[r2SCAN] Al1 K1 Se2 in I4/mcm: net magnetic moment μ = 0.0 Bohr magnetons per atom
[r2SCAN+rVV10] SrSn3As4 in R-3m: net magnetic moment μ = 0.0 Bohr magnetons per atom
[r2SCAN] Ca1 P1 Pt1 in P-6m2: net magnetic moment μ = 0.0 Bohr magnetons per atom
[r2SCAN] ScMg2 in I4/mmm: net magnetic moment μ = 0.0 Bohr magnetons per atom
[r2SCAN] Ag2BiInS4 in P2/m: net magnetic moment μ = 0.0 Bohr magnetons per atom
[r2SCAN+rVV10] Cs1 H3 Se10 Si4 in P1: net magnetic moment μ = 0.0 Bohr magnetons per atom
[r2SCAN] Cu5Al in Pmmn: net magnetic moment μ = 0.0 Bohr magnetons per atom
[r2SCAN] F6 Hg2 Pb1 in Immm: net magnetic moment μ = 0.0 Bohr magnetons per atom
[r2SCAN] Au2 Hg1 O4 in I4_1/a: net magnetic moment μ = 0.0 Bohr magnetons per atom
[r2SCAN+rVV10] ZnHfN2 in R-3m: net magnetic moment μ = 0.0 Bohr magnetons per atom
[PBE] Ga1 H1 Zr3 in Pm-3m: net magnetic moment μ = 0.0 Bohr magnetons per atom
[HSE06] Ba2 H6 Mg1 Pd1 in Fm-3m: net magnetic moment μ = 0.0 Bohr magnetons per atom
[r2SCAN] P4 Pd9 Sb1 Sr1 in P6_3mc: net magnetic moment μ = 0.0 Bohr magnetons per atom
[r2SCAN] Ca3Cd(TeO3)4 in P-1: net magnetic moment μ = 0.0 Bohr magnetons per atom
[PBE] Bi4 Nb1 in P4/mcc: net magnetic moment μ = 0.0 Bohr magnetons per atom
[r2SCAN+rVV10] Br1 Ca1 Si1 in P-3m1: net magnetic moment μ = 0.0 Bohr magnetons per atom
[PBEsol] H6 Mg1 Si1 in R-3: net magnetic moment μ = 0.0 Bohr magnetons per atom
[r2SCAN+rVV10] Br4 Ge1 Na2 in Fmm2: net magnetic moment μ = 0.0 Bohr magnetons per atom
[PBEsol] S4 Sc5 in P-3m1: net magnetic moment μ = 0.0 Bohr magnetons per atom
[PBEsol] K1 Sc1 Se2 in R-3m: net magnetic moment μ = 0.0 Bohr magnetons per atom
[r2SCAN] Ca4 Ge3 N8 Ti1 in P-4: net magnetic moment μ = 0.0 Bohr magnetons per atom
[r2SCAN] B1 Be1 Ir2 Sc1 in I4mm: net magnetic moment μ = 0.0 Bohr magnetons per atom
[r2SCAN] RbTi2(PO4)3 in R-3c: net magnetic moment μ = 0.0 Bohr magnetons per atom
[r2SCAN] K1 Li1 O4 S1 in P31c: net magnetic moment μ = 0.0 Bohr magnetons per atom
[r2SCAN+rVV10] PbSnCl2 in R-3m: net magnetic moment μ = 0.0 Bohr magnetons per atom
[r2SCAN] B1 Ge3 Zr5 in C2/m: net magnetic moment μ = 0.0 Bohr magnetons per atom
[r2SCAN] LiAuZn in P3m1: net magnetic moment μ = 0.0 Bohr magnetons per atom
[r2SCAN] Cu3 S2 Se2 V1 in Cmm2: net magnetic moment μ = 0.0 Bohr magnetons per atom
[r2SCAN] Li4 Na5 S12 Ta3 in P2/c: net magnetic moment μ = 0.0 Bohr magnetons per atom
[r2SCAN] La1 Pd1 Sn1 in P6_3mc: net magnetic moment μ = 0.0 Bohr magnetons per atom
[r2SCAN+rVV10] K1 Mn2 Sb1 Se1 in I4mm: net magnetic moment μ = 0.0 Bohr magnetons per atom
[r2SCAN] La4 O15 Sr1 Ti4 in P321: net magnetic moment μ = 0.0 Bohr magnetons per atom